DFT results

Sc<sub>3</sub>Ge<sub>2</sub>(100) surface [P4/mbm] by DFT-r2SCAN (remark: on (100), nearest to Sc) -> r2SCAN dissociative adsorption energy of CH<sub>4</sub> (adjacent fragments) -1.42 eV
AgSrP(10-12) surface [P6<sub>3</sub>/mmc] by DFT-r2SCAN (remark: on (10−12), C next to Sr, H to P) -> r2SCAN dissociative adsorption energy of CH<sub>4</sub> (adjacent fragments) 1.14 eV